formula & symmetry & case & method & remark & surface energy [J/m²] \\
\hline
Y$_7$HgS$_5$(1 3 0) surface & Cmcm & - & r2SCAN+rVV10 & - & 1.0 \\
GeSi15F64 & P-43m & (110) surface & r2SCAN+rVV10 & - & 0.1 \\
Ag$_2$InGaTe$_2$Se$_2$(1 1 $\bar{1}$) surface & C2 & - & r2SCAN+rVV10 & - & 0.4 \\
ScPtGe & Pnma & (210) surface & r2SCAN meta-GGA & - & 1.5 \\
Hf3Cu4Si2 & P-62m & (11-20) surface & DFT (PBEsol) & - & 2.3 \\
Al$_3$BC(0001) surface & P6$_3$/mmc & - & r2SCAN meta-GGA & may be polar & 1.8 \\
Sn3Se & Pmm2 & (010) surface & RPBE & - & 0.1 \\
USbAs & P4/nmm & (101) surface & r2SCAN+rVV10 & - & 1.1 \\
Sr$_{15}$CaCo$_8$Nb$_8$O$_{48}$(2 1 $\bar{1}$) surface & Cm & spin polarisation off & r2SCAN+U & - & 1.8 \\
TbRhSn(30$\bar{3}$2) surface & P$\bar{6}$2m & - & r2SCAN meta-GGA & - & 1.2 \\
K$_3$In$_2$Te$_4$(2 $\bar{1}$ 0) surface & P$\bar{1}$ & - & r2SCAN meta-GGA & - & 0.2 \\
Magnéli phase V$_5$O$_9$(1 0 $\bar{2}$) surface & P$\bar{1}$ & - & r2SCAN+U & - & 0.8 \\
TaV$_2$ Laves phase(2 1 1) surface & Fd$\bar{3}$m & - & DFT-LDA & - & 3.2 \\
Sc$_2$NbB$_6$(10$\bar{1}$0) surface & P6/mmm & - & r2SCAN meta-GGA & - & 3.2 \\
ZnSiAsP(2 2 $\bar{3}$) surface & Cc & - & r2SCAN meta-GGA & - & 0.9 \\
K2NiF4-type Sr$_2$VO$_4$(0 0 1) surface & - & - & r2SCAN meta-GGA & - & 0.7 \\
Ca2BiO2(AsO4) & Cmc21 & (221) surface & r2SCAN meta-GGA & - & 0.8 \\
Tb$_{11}$Ni$_4$In$_9$(1 2 0) surface & Cmmm & spin polarisation off & r2SCAN meta-GGA & - & 1.2 \\
kesterite-type CuZn$_2$InS$_4$(1 0 1) surface & - & - & r2SCAN meta-GGA & - & 0.8 \\
Sc2Se2S & C2/m & (010) surface & r2SCAN+rVV10 & - & 0.6 \\
In32SiP31 & P-43m & (211) surface & r2SCAN+rVV10 & - & 1.0 \\
GeSi$_2$O$_6$(1 1 $\bar{1}$) surface & C2/c & - & r2SCAN meta-GGA & - & 0.7 \\
Ti$_3$PdO(1 0 1) surface & I4/mcm & - & r2SCAN meta-GGA & - & 2.0 \\
Hf$_6$CO(2$\bar{1}$$\bar{1}$2) surface & P$\bar{3}$1c & - & r2SCAN+rVV10 & - & 2.3 \\
SrCu$_9$Si$_2$(4 1 1) surface & I4$_1$/amd & - & r2SCAN meta-GGA & - & 1.4 \\
hexagonal Pd$_2$As(10$\bar{1}$1) surface & - & - & r2SCAN meta-GGA & - & 0.8 \\
KWN$_2$(3 0 1) surface & I$\bar{4}$2d & - & r2SCAN+rVV10 & - & 0.7 \\
HfNi4Pd & F-43m & (311) surface, no spin & DFT (PBEsol) & - & 2.6 \\
Ti$_4$TaN$_4$(3 1 0) surface & I4/m & - & r2SCAN meta-GGA & - & 1.8 \\
La$_3$BiCu$_2$O$_8$(1 1 0) surface & Amm2 & - & r2SCAN meta-GGA & - & 1.0 \\
U$_5$O$_4$S$_5$(0 0 1) surface & I4/mmm & - & DFT (PBEsol) & - & 0.5 \\
Cs$_3$Hg$_4$(0 0 1) surface & Immm & - & r2SCAN+rVV10 & - & 0.2 \\